r²SCAN on r²SCAN+rVV10 geometries run on Cu(111) (clean surface), adsorbed product of the step CCTBA → CO* + C11H10Co2O5* (CCTBA dissociates at its Co-C bond), at a coverage of 1.14/nm² (remark: the product may have lower forms) finished: work function (WF) of the surface with the adsorbed species = 4.46 eV
r²SCAN on r²SCAN+rVV10 geometries run on bare Co(0001), intact adsorbed HfF4, coverage 1.19 per nm² finished: work function (WF) of the surface with the adsorbed species = 5.80 eV